Computed values

Calculations on monoclinic Cs2Ca2TeO6 (#12) with r²SCAN yield a magnetic moment of 0.00 μB per atom. Calculations on chalcopyrite AgInSe2 with r²SCAN+rVV10 yield an energy to give off solid Se of 0.62 eV per atom and a mass that the first step gives off as Se of 8.3 %. Calculations on tetragonal Rb2MgCrF6 (#139) with r²SCAN+U (remark: the magnetic order is undecided) yield a largest atomic moment of 3.13 μB, a magnetisation of 0.32 T and a lead of parallel spins over the best other order of 0.0 meV per magnetic atom. With r²SCAN, we obtain for cubic Mn6ZnInC2 (#225) a density of 6.77 g/cm³, an energy above competing phases of -13 meV/atom, a cohesive energy of 3.97 eV/atom and a states at Fermi level of 0.26 per eV per atom. With r²SCAN+rVV10, we obtain for tetragonal Bi2Th3O8I2 (#139) a magnetic moment of 0.00 μB per atom. With r²SCAN0, we obtain for LiPF6 (P312) a magnetic moment of 0.00 μB per atom. With DD-RSH-CAM, we obtain for rhombohedral NaAlS2 (#166) a calculated excess of the least direct gap over the band gap by DD-RSH-CAM of 0.59 eV. Calculations on o-LiMnO2 with r²SCAN yield a density of 4.27 g/cm³ and a cohesive energy of 4.82 eV/atom. In experiments on it, the density is 4.2 g/cm³ (orthorhombic). Calculations on tetragonal Ra2BiO4 (#139) with r²SCAN yield a density of 8.92 g/cm³, an energy above competing phases of -12 meV/atom, a cohesive energy of 4.50 eV/atom and a states at Fermi level of 0.11 per eV per atom. Calculations on trigonal Zr5Sn2S12 (#164) with PBE yield a formation energy of -1.31 eV per atom. Calculations on hexagonal BiTeBr (#186) with r²SCAN+D4 yield a density of 6.47 g/cm³ and an energy above competing phases of -38 meV/atom. Experiment gives BiTeBr (P3m1) a density of 6.65 g/cm³ (experimental density). With r²SCAN+U+rVV10, we obtain for orthorhombic Cr2TaO6 (#33) a volume of 10.3 Å³ per atom. Calculations on monoclinic Ag2FeIO6 (#14) with r²SCAN yield a density of 7.14 g/cm³, an energy above competing phases of 101 meV/atom and a cohesive energy of 3.40 eV/atom. With r²SCAN, we obtain for cubic CoZn (#221) a largest atomic moment of 1.56 μB, a magnetisation of 0.00 T, a size of the spin polarisation at Fermi level of 0.0 % and a lead of parallel spins over the best other order of -88.3 meV per magnetic atom. With r²SCAN, we obtain for monoclinic Li2Eu2BiSb (#11) a formation energy of -1.04 eV per atom. With r²SCAN, we obtain for rocksalt NiO a shear modulus of 101 GPa and a Young's modulus of 262 GPa. When it is measured, the shear modulus is 84 GPa (298 K, fully dense) and the Young's modulus is 220 GPa (298 K, fully dense).